Computed values

Q: What does DFT (r2SCAN) give for Nb₃CN₂ in P6̄2m?
A: The (ρλ)_c is 15.25 10⁻¹⁶ Ω m².

Q: What does DFT-PBEsol give for Pd₃AuInSn in P3m1?
A: The (ρλ)_c is 10.86 10⁻¹⁶ Ω m².

Q: What does DFT (r2SCAN) give for Sc₂Rh₃Ge in R3̄m?
A: The (ρλ)_c is 6.354 10⁻¹⁶ Ω m².

Task: estimate the DFT-PBEsol result for HfPd3Zn2 in P4/mmm (on the lattice of NbPd3Zn2).
Answer: (ρλ)_c 11.92 10⁻¹⁶ Ω m²

Q: What does DFT (r2SCAN) give for Ca2LaAlN in P4/mmm?
A: The (ρλ)_c is 14.19 10⁻¹⁶ Ω m².

Task: estimate the DFT (r2SCAN) result for YTiSi in P4/nmm.
Answer: (ρλ)_c 25.57 10⁻¹⁶ Ω m²

Q: What does DFT-PBEsol give for Ti₂Se in P6₃/mmc?
A: The (ρλ)_c is 72.58 10⁻¹⁶ Ω m².

Q: What does DFT (r2SCAN) give for Sr₂IrZnC in P4/mmm?
A: The (ρλ)_c is 9.589 10⁻¹⁶ Ω m².

Q: What does EV93 give for Hf₂ZrC₂N in I4mm?
A: The (ρλ)_c is 14.52 10⁻¹⁶ Ω m².

Q: What does DFT (r2SCAN) give for La₂CuNiSb₂ in P6̄m2?
A: The (ρλ)_c is 45.22 10⁻¹⁶ Ω m².

Task: estimate the DFT (r2SCAN) result for YCu₂Al₃ in P6/mmm.
Answer: (ρλ)_c 22.65 10⁻¹⁶ Ω m²

Task: estimate the DFT (r2SCAN) result for MgScSn₂ in P4/mmm.
Answer: (ρλ)_c 13.08 10⁻¹⁶ Ω m²

Task: estimate the DFT (LDA) result for Pd₃S₂ in R32.
Answer: (ρλ)_c 21.85 10⁻¹⁶ Ω m²

Q: What does DFT (r2SCAN) give for LaZn₂Ge₂ in P3̄m1?
A: The (ρλ)_c is 13.21 10⁻¹⁶ Ω m².

Task: estimate the DFT-PBEsol result for AuInSn in P42/mmc.
Answer: (ρλ)_c 13.77 10⁻¹⁶ Ω m²

Task: estimate the DFT-PBEsol result for V₂CuSi in P4/mmm (using the V₂CuAl cell parameters).
Answer: (ρλ)_c 14.81 10⁻¹⁶ Ω m²